DFT results

Q: What does HSE06 hybrid DFT give for monoclinic Cu4 Ge1 Se8 Sn1 Zn2 [C2, monoclinic] (at p = 1.5 GPa) (remark: doubtful: the cell may not be fully relaxed)?
A: The lattice constant a is 7.968 Å, the lattice constant b is 11.18 Å, the lattice constant c is 7.975 Å, the density is 5.646 g/cm³, the mean distance to the nearest neighbour is 2.413 Å and the change in volume is -2.635 %.

Task: estimate the rev-vdW-DF2 result for orthorhombic Al5 Ge4 In1 Rh2 Y6 [Amm2, orthorhombic] (remark: doubtful: it includes the strain energy of another functional's geometry).
Answer: formation energy -0.9 eV per atom

Task: estimate the MEAM (force field) result for Co3Ni [I4/mmm].
Answer: shear modulus (Hill average) 92.33 GPa, Young's modulus (Hill average) 240.9 GPa, elastic constant C11 298.7 GPa, elastic constant C12 156.1 GPa, elastic constant C13 161.8 GPa and elastic constant C33 293.7 GPa

Task: estimate the DFT (PBEsol) result for ScPt5Ga2 [I4/mmm].
Answer: density of states within about 0.2 eV of the Fermi level 0.223 states/eV per atom

Q: What does rVV10 give for tetragonal Fe4 Ge2 Ir1 Ni1 [P-4m2, tetragonal]?
A: The density of states within about 0.2 eV of the Fermi level is 0.666 states/eV per atom, the spin polarisation near the Fermi level is -42.71 % and the largest spin moment on one atom is 2.588 μB.

Task: estimate the HSE06 hybrid DFT result for FeRh3 [P63/mmc] (remark: not the ground state).
Answer: density of states within about 0.2 eV of the Fermi level 0.513 states/eV per atom, spin polarisation near the Fermi level -16.63 % and largest spin moment on one atom 3.746 μB

Task: estimate the SevenNet-l3i5 (machine-learned potential) result for tetragonal Ta1 Ti1 [P4/nmm, tetragonal] (+3% biaxial (100) strain at constant perpendicular cell length).
Answer: energy relative to the unstrained cell 26.68 meV/atom and mean in-plane stress, positive in tension 7.443 GPa

Q: What does DFT (PBEsol) give for tetragonal As1 Se1 Sm1 [P4/nmm, tetragonal] (-2.4% (001) biaxial strain)?
A: The calculated band gap is 0.0 eV.